W4Ni9 (R-3m)
functional: PET-OMat-S (machine-learned potential)
wavenumber of the lowest-lying optical phonon at the Brillouin zone centre (negative if imaginary): 74.68 cm^-1

(11-20) trigonal NiPt surface (P3m1), slab thickness = 8.0 Å
functional: DFT (r2SCAN)
net spin moment: 0.68 Bohr magnetons per atom

(10-10) trigonal HfNiAuAl surface (P-3m1), slab thickness = 3.7 Å
functional: DFT (r2SCAN)
calculated band gap Eg: 0.00 eV

tetragonal CrMnRh4Al2 (P4/mmm), W(Cr) center, 1/4 substitution
functional: N12
density of states within about 0.4 eV of the Fermi energy: 0.563 states/eV per atom
spin polarisation in the vicinity of the Fermi level: 52.93 %
M_tot per cell: 27.52 μ_B
highest spin magnetic moment among all atomic sites: 3.551 μ_B

(101) tetragonal Ru4RhAl5 surface (P4/mmm), slab thickness = 8.7 Å
functional: hybrid DFT (HSE06)
remark: doubtful: it includes the strain energy of another functional's geometry
surface formation energy: 2.69 J/m2

(110) cubic TiV2Ru surface (F-43m), slab thickness = 6.4 Å
functional: r2SCAN+SOC
surface formation energy: 2.69 J/m2

tetragonal YRh4Si2 (P4_2/mnm), Al(Si) center, 1/8 substitution
functional: DFT (PBEsol)
substitution energy E_sub: 0.85 eV

AuCu2Sn4 (R-3m), (10-11) surface, 11.2 Å film
functional: r2SCAN+D3(BJ)
density of states within about 0.2 eV of the Fermi energy: 0.405 states/eV per atom